First-principles data

KNaAs2Te2O12 (space group P2); r²SCAN+rVV10; E$_{compound}$ − E$_{competing}$ phases: 16 meV/atom
orthorhombic Bi$_{2}$O$_{3}$ (bismuth oxide) (space group Iba2); r²SCAN+rVV10; mass density: 9.11 g/cm^3; cohesive energy E$_{c}$: 4.05 eV/atom [observed: Bi2O3 (P21/c): cohesive energy = 1735.6 kJ/mol (298 K, standard enthalpy of atomisation); Bi2O3 (bismite, P21/c): density = 9200 kg/m³ (298 K)]
Cs2NaCoF6 (space group R-3m); r²SCAN+U (remark: the magnetic order is undecided); total magnetic moment per atom: 0.0 μ_B/atom
triclinic FeTiO$_{3}$ (iron(II) titanate) (space group P1); r²SCAN+U (remark: the magnetic order is undecided); maximum magnetic moment on an individual atom: 3.84 Bohr magnetons; μ_0M_s: 0.33 T; energy by which FM order is favored over the best competing order: -47 meV per magnetic atom [observed: FeTiO3 (R-3): ordered moment = 4 μB (for Fe, approximate, neutron diffraction)]
monoclinic CuCrF$_{5}$ (space group C2/c); r2SCAN; ΔE$_{f}$: -2.5 eV/atom
orthorhombic MgVSiO$_{4}$ (space group Imma); r2SCAN; ΔE$_{f}$: -2.8 eV/atom
tetragonal EuIrSi$_{3}$ (space group I4mm); PBE; maximum magnetic moment on an individual atom: 6.60 Bohr magnetons; μ_0M_s: 0.00 T; absolute spin polarisation at the Fermi level: 0.0 %; energy by which FM order is favored over the best competing order: -6 meV per magnetic atom
tetragonal MgNiN (space group P4/mmm); r2SCAN; calculated energy gap: 0.0 eV
orthorhombic VMo (space group Cmmm); r2SCAN; total magnetic moment per atom: 0.0 μ_B/atom
hexagonal HfSe$_{2}$ (hafnium diselenide) (space group P6$_{3}$mc); PBE; mass density: 6.30 g/cm^3; E$_{compound}$ − E$_{competing}$ phases: -192 meV/atom; cohesive energy E$_{c}$: 5.23 eV/atom [observed: HfSe2 (P-3m1): density = 7.46 g/cm³]
tetragonal Ba$_{2}$Co$_{2}$As$_{2}$Cl (space group I4/mmm), u: 8.1, double counting: following, kelvin: 600; PBEsol+DMFT at 600 K with U = 8.1 eV, paramagnetic; E$_{g}$ (DMFT, paramagnetic): 0.0 eV; DMFT quasiparticle mass enhancement m*/m$_{b}$: 1.6; linear specific-heat coefficient γ (DMFT, per f.u.): 30.9 mJ/(mol K²); largest PM-state long-lived site magnetic moment along one axis calculated with DMFT: 0.4 Bohr magnetons; largest single-axis instantaneous local moment from dynamical mean-field theory: 1.43 Bohr magnetons
orthorhombic Rb$_{4}$CuAlTe$_{4}$ (space group I222); HSE06, on r²SCAN+rVV10's cells; pressure coefficient of the HSE06 band gap: 175.7 meV per GPa
tetragonal Li$_{2}$ZnO$_{2}$ (space group I-42d); r2SCAN; V/N: 10 A^3/atom
tetragonal SrTa$_{2}$O$_{6}$ (strontium metatantalate) (space group P4/mmm); r²SCAN, with faces that PET-OMat relaxed and DFT didn't; E$_{f}$ of a 5 nm particle (ML-relaxed slabs, no DFT relaxation): -3.173 eV/atom
hexagonal RuNb$_{3}$S$_{6}$ (space group P6$_{3}$22); LDA; calculated energy gap: 0.0 eV
tetragonal ZrWSi (space group I4/mmm); PBE; mass density: 9.64 g/cm^3; cohesive energy E$_{c}$: 6.96 eV/atom; electronic density of states at the Fermi level N(E$_{F}$): 0.43 per eV per atom
cubic NaMgAs (space group F-43m); r2SCAN; calculated minimum vertical gap between the valence and conduction bands: 1.56 eV
pyroxene NaMnGe$_{2}$O$_{6}$; r²SCAN+U; mass density: 4.56 g/cm^3
cubic Mn$_{3}$Ru (space group Fm-3m); r2SCAN; calculated energy gap: 0.0 eV
rhombohedral LuTaC$_{2}$ (space group R-3m); r2SCAN; mass density: 12.68 g/cm^3; E$_{compound}$ − E$_{competing}$ phases: -97 meV/atom; cohesive energy E$_{c}$: 7.63 eV/atom; electronic density of states at the Fermi level N(E$_{F}$): 0.13 per eV per atom
NaYTeSe (space group P21/m); HSE06; calculated minimum vertical gap between the valence and conduction bands: 2.06 eV; mass density: 4.63 g/cm^3; E$_{compound}$ − E$_{competing}$ phases: 13 meV/atom
orthorhombic YCo$_{2}$B$_{6}$ (space group Immm); r2SCAN; total magnetic moment per atom: 0.0 μ_B/atom
monoclinic Ca$_{2}$NiTeO$_{6}$ (space group P2$_{1}$/c); r²SCAN+U; mass density: 5.18 g/cm^3; E$_{compound}$ − E$_{competing}$ phases: -15 meV/atom
monoclinic Rb$_{7}$K$_{3}$Cl$_{10}$ (space group Cm); HSE06; calculated minimum vertical gap between the valence and conduction bands: 5.77 eV